Computed values

Within harmonic transition-state theory on optB88-vdW//rev-vdW-DF2, MoO₂Br₂* + SiH₃* -> MoO₂Br* + SiH₃Br* on Si-terminated Mo₅Si₃ (110) (remark: the same calculation in rev-vdW-DF2 missed its lab check on barriers; a much lower path may exist; further bonds break past the saddle) is found to have a log10 of the forward rate constant in s⁻¹ at 200 °C, per site at unit coverages of -7.2, a log10 of the forward rate constant in s⁻¹ at 300 °C, per site at unit coverages of -3.5, a log10 of the forward rate constant in s⁻¹ at 400 °C, per site at unit coverages of -1.0 and a 300 °C reverse rate constant per site at unit coverages, log10(k/s⁻¹) of -1.8. Within rev-vdW-DF2//r2SCAN+rVV10, the reaction Zr* + 4 F* + 4 H2(g) → Zr vacancy + ZrH4(g) + 4 HF(g) at a top Zr atom (originally bonded to 6 F; already out on the surface, 6.4 Å from its lattice site) on F-terminated m-ZrO₂(-111) (18.0 F nm⁻²) (1.33 nm² cell of a rebuilt version of the surface) (remark: r2SCAN+rVV10 missed its lab check on which materials etch; the surface has many rebuilt forms, and lower ones may exist; the surface is metastable, as it has a lower form) is found to have an overall energy of reaction per atom etched of 11.57 eV. Within HSE06, interstitial oxygen near the SiO₂-on-Si₀.₅Ge₀.₅(001) interface, Si₀.₅Ge₀.₅ strained to Si (0.4 Å into the Si0.5Ge0.5 from interface 1, bonded to 1 Ge + 1 Si at charge 0) (remark: one site in one model; shallow levels aren't counted; includes a wider rearrangement of the stack) is found to have a charge state stable throughout the band gap of Si₀.₅Ge₀.₅ of 0.00 e. The etch step (*O)Si(OH)3 + H2O(g) + H2O(g) → *OH + H2O(g) + Si(OH)4(g) (H2O breaking the last Si-O back bond, with a second H2O as the proton's relay; once the site has reacted with 2 H2O) on α-quartz SiO2(10-10) with 7.6 vicinal silanols per nm² (1.31 nm² cell) was studied in transition-state theory on r2SCAN+rVV10 (remark: this method missed its lab check on barriers; a higher saddle may lie on the way; other bonds change too; the products lie above the transition state), where its log₁₀[k(25 °C)/s⁻¹] for reaction from the adsorbed complex equals -13.4, its log₁₀[k(250 °C)/s⁻¹] for reaction from the adsorbed complex equals -2.7 and its log₁₀[k(600 °C)/s⁻¹] for reaction from the adsorbed complex equals 2.9. the gas-phase abstraction SiCl(CH3)3 + CH3 → Si(CH3)3 + CH3Cl was studied in transition-state theory with Eckart tunneling on PBE0-D3(BJ)//ωB97X-D3(BJ), where its log10 k_HPL at 100 °C (k in cm³/molecule/s) equals -32.6, its log10 k_HPL at 200 °C (k in cm³/molecule/s) equals -28.4, its log10 k_HPL at 300 °C (k in cm³/molecule/s) equals -25.6 and its log10 k_HPL at 400 °C (k in cm³/molecule/s) equals -23.7. Cleavage along the (10-11) plane of LiTaO₃ (lithium tantalate) in R3c (LiNbO₃-type, corrugated cut, interdigitation depth 0.60 Å, O outermost on each side) was studied in r2SCAN+rVV10 on r2SCAN geometries (remark: not checked against measurements; may depend on the slab's thickness; this cut was chosen for its relaxed work, and a flat one may break fewer bonds), where its unrelaxed work of separation (both surfaces combined) equals 6.44 J m-2. Within CCSD(T)//ωB97X-D3(BJ), RuF₅ + HCl → RuClF₄ + HF (gas-phase protonolysis) (remark: the same calculation in ωB97M-V missed its lab check on activation energies; its basis overbinds saddles with such heavy atoms, so the barrier is probably too low) is found to have a Δ‡H at 298 K (quartet path, vs. separated reactants) of -56.6 kJ/mol. Within r2SCAN, an O atom (bonded to 3 In; 3.29 Å from the defect) at an O vacancy (charge 0; the missing O was bonded to 4 In; nearest metals In at 1.8 Å, In at 1.9 Å, In at 2.3 Å, In at 2.8 Å and Zn at 3.8 Å) in amorphous In-Ga-Zn oxide (In:Ga:Zn = 3:1:1) (remark: not checked against measurements; a learned potential made the glass; the structure isn't a minimum in HSE06; includes a lasting rearrangement of the glass; with the core hole its sign may differ) is found to have an O 1s binding energy shift in the initial-state approximation, relative to the O mean in the pristine film of -0.10 eV and a change in the atom's initial-state O 1s binding energy on introducing the defect of -0.10 eV. Within r2SCAN, V_O near the a-ZrO₂/a-Al₂O₃ interface (1.9 Å into the a-Al₂O₃ from interface 1) (remark: one site in one model; a metastable level in HSE06; includes a wider rearrangement of the stack; the same calculation in HSE06 missed its lab check) is found to have a (+1/0) charge transition level above the VBM of amorphous ZrO₂ of 2.46 eV. the reaction MoO2Br2* → MoO2Br* + Br* on Si-terminated tetragonal MoSi2(112) precovered with 12.1 O per nm² (1.24 nm² cell) was studied in RPBE//rev-vdW-DF2 (remark: this method puts whole depositions too far uphill; the surface itself rearranges; the layer rearranges into a higher form than its reference, and a lower one may exist; it may split as it lands; the layer has a lower arrangement that the search missed; may include a further rebuilding of the surface), where its reaction energy for separately adsorbed reactants and products equals 0.32 eV. the third transition state in the aqueous cleavage of the Si-Si bond of SiF3-Si(GeH3)3 (a cluster model of SiGe) by OH⁻ (3 further explicit waters, etchant at 1 mol/L, associative path; at this point: Si-Si breaks) was studied in B3LYP-D4/C-PCM, where its internuclear distance of the scissile Si–Si bond to the leaving group equals 3.308 Å and its imaginary frequency (absolute value) equals 46 cm-1. Within HSE06, Re on Al's site in wurtzite AlN in P63mc (net spin 0 μB at charge 0 and 1 μB at charge -1, in a metastable form at charge -1) (remark: such energies were too low in their lab check) is found to have a vertical emission energy for radiative electron capture at charge state 0 of 0.29 eV, a vertical excitation energy from the defect level to the CBM, initial charge state -1 of 1.76 eV, a vertical transition energy for radiative hole capture, initial charge state -1 of 3.84 eV and an E_opt (vertical), hole photoionization to the valence band from charge 0 of 5.30 eV. Within PBEsol, the band of the symmetric C-H stretch of CH3 bonded to C (the higher in wavenumber of 2 such; one mode per cell) at the reacting site before the step ZnEt* → Zn* + Et* (earlier: ZnEt2 dissociates at its bond to Et) on Ir(111) with no preadsorbed species (slab model with a cell area of 1.0 nm²) (remark: such values missed their lab check in r2SCAN+rVV10) is found to have a harmonic wavenumber of 2923 cm-1. Within r2SCAN, a Ga atom (bonded to 4 O; 2.30 Å from the defect) at interstitial H (charge -1; as H on metal; nearest metals In at 1.7 Å, Ga at 2.3 Å, Ga at 2.7 Å, Ga at 2.9 Å and Ga at 3.0 Å) in amorphous In-Ga-O with In:Ga = 1:5 (remark: such values missed their lab check; a learned potential made the glass; usually not the lowest form at this charge; includes a lasting rearrangement of the glass; the sign means little, as η is near 1) is found to have a NQCC C_Q for Ga-71 of 22.6 MHz and an electric field gradient asymmetry parameter of 0.97. Within r2SCAN, diffusion of the interstitial N along the (114)[1-10] symmetric tilt grain boundary in C11b WSi2 (remark: not checked against measurements) is found to have a migration energy barrier in the [1-10] direction of 1.75 eV, a migration energy barrier in the [22-1] direction of 1.75 eV, a lowest-direction migration energy relative to bulk of 0.86 eV and a migration barrier in the easiest direction minus the bulk's, plus the segregation energy of -1.70 eV. monolayer SnSSe on monolayer HfSe₂, S-Sn-Se from the bottom, in the stacking halfway between AbC AcB and AbC BaC (stacking sequence read from the bottom up, capital letters denote anions, lattice-matched by strain) was studied in rev-vdW-DF2 (remark: not checked against measurements; rough, as the gap is nearly or fully closed; sensitive to the choice of valence shells), where its E − E(AbC AcB) equals 19.85 meV per unit cell and its interlayer distance between facing atomic planes equals 3.111 Å. Within r2SCAN+rVV10, the band of the antisymmetric N-C stretch of CH3 bonded to N (3 modes per cell) at the reacting site after the step Si-H* + Hf(NMe2)4 → Si-Hf(NMe2)3* + HNMe2 on H-passivated Si₀.₅Ge₀.₅(100)-2×1 surface with one H atom per dimer atom (slab model with a cell area of 1.2 nm²) (remark: not checked against measurements; one random arrangement of the alloy; the product may have lower forms) is found to have an integrated IR absorption intensity per cell, polarised along the surface normal of 20 km/mol. The Y_Zr–V_O complex in zircon (ZrSiO₄) (charge 0, spin 1/2, about Cs symmetry, nucleus: Y with 7 O at 2.17 to 2.37 Å, part of the defect, 3.7 Å from the atom with the most spin) was studied in DD-PBE0 on HSE06 geometries (remark: this charge is never the stable one; the isotropic part lacks core polarization), where its isotropic hyperfine constant a of yttrium-89 equals -9.64 MHz and its ⁸⁹Y uniaxial hyperfine constant (A∥ − a_iso)/2 equals -2.20 MHz. An In atom (bonded to 4 O and 1 H; to 6 O without the defect; 1.94 Å from the defect) at an O vacancy holding two H (charge +2; as one H on metal and a hydroxyl; the missing O was bonded to 2 In and 1 Ga; nearest metals In at 2.0 Å, In at 2.1 Å, Ga at 2.8 Å, Ga at 3.0 Å and Ga at 3.4 Å) in amorphous 3:2:1 indium-gallium-zinc oxide was studied in r2SCAN (remark: such values missed their lab check, which had only other elements; a learned potential made the glass), where its ¹¹⁵In C_Q equals 351 MHz and its electric field gradient asymmetry parameter equals 0.28. A Zn atom (bonded to 4 O; 3.50 Å from the defect) at an O vacancy (charge +2; the missing O was bonded to 1 Ga and 2 Zn; nearest metals Zn at 2.4 Å, Ga at 2.4 Å, Zn at 3.0 Å, Zn at 3.2 Å and Zn at 3.5 Å) in amorphous Ga-Zn-O with Ga:Zn = 1:2 was studied in r2SCAN (remark: such values missed their lab check; a learned potential made the glass; the sign means little, as η is near 1), where its ⁶⁷Zn NQCC (C_Q) equals 31.5 MHz and its electric field gradient asymmetry parameter equals 0.92. Within rev-vdW-DF2//r2SCAN+rVV10, the reaction HF(g) → F(surface) + 1/2 H2(g) on F-covered Pd(111) at a coverage of 1.3 F atoms/nm², starting from the clean surface (in-plane supercell area: 0.79 nm2) (remark: r2SCAN+rVV10 missed its lab check; its electronic state is in doubt; r2SCAN+rVV10's magnetism here may be an artefact) is found to have an average reaction energy from zero to this coverage of 0.55 eV. e⁻ + GeH₃(hmds) → GeH₃⁻ + hmds (gas-phase DEA) (hmds: bis(trimethylsilyl)amido) was studied in r2SCAN-D4//ωB97X-D3(BJ) (remark: not checked against measurements), where its thermochemical onset at 0 K equals 1.90 eV. Within LAK on r2SCAN geometries, an O atom (bonded to 1 In and 3 Zn; 3.42 Å from the defect) at interstitial H (charge -1; as a hydroxyl; nearest metals Zn at 2.4 Å, Zn at 2.4 Å, In at 2.6 Å, Zn at 2.7 Å and In at 2.9 Å) in amorphous In-Zn-O with In:Zn = 1:5 (remark: such values missed their lab check; a learned potential made the glass; it may ionize in a larger cell; metals trap two of the electrons, and in HSE06 such forms are almost never as stable as charge +1) is found to have a ¹⁷O quadrupolar coupling constant C_Q of -2.59 MHz. Within ωB97X-D3(BJ), the transition state for the gas-phase protolysis reaction MoO(CH₃O)₂Cl₂ + CH₃OH → MoO(CH₃O)₃Cl + HCl (via the spin-singlet route) is found to have an interatomic distance R(Mo-Cl) of the cleaving bond of 3.12 Å, a Mayer bond order for the Mo-Cl bond being cleaved of 0.30, an interatomic distance R(H-O) of the cleaving bond of 1.33 Å, a Mayer bond order for the H-O bond being cleaved of 0.27, a forming Mo–O bond length of 2.00 Å and a Mayer bond order of the forming Mo-O bond of 0.66.